DFT results

CoNi3Si2 (space group P-3m1) by PET-OMat-S (machine-learned potential) -> volume 10.8 Å³ per atom